Crystal  Symmetry  Case  Method  Cubic forces at classical thermal displacements percent of harmonic  Four phonon percent of heat carrying phonons scattering  Tunnelling percent of conductivity
Ag₂FeGaO₄  P-3m1, No. 164  at 600 K  r2SCAN+U  24  20  4